Computed values

bare (111)-oriented copper surface, W atom (in Cl4W; bonded to 4 Cl, and to 4 Cu of the surface) of the adsorbed product of the step WCl5 → WCl4* + Cl*, θ = 1.14 nm⁻² | r²SCAN ΔSCF on r²SCAN+rVV10 geometries (remark: not checked against measurements; may be in another magnetic state; the product may have lower forms; less sure for a transition metal in a compound) | work-function-corrected W 4f7/2 binding energy shift vs. W with 6 bonded F neighbours in WF<sub>6</sub> vapour (Φ of the adsorbate-free surface added): -9.63 eV | initial-state W 4f7/2 binding energy shift (vs. W bound to 6 F in gaseous WF<sub>6</sub>, work function of the adsorbate-free surface added): -4.25 eV | final-state (FS) term of the W 4f7/2 CLS (ref. W bound to 6 F in WF<sub>6</sub> gas, adsorbate-free surface WF added): -5.38 eV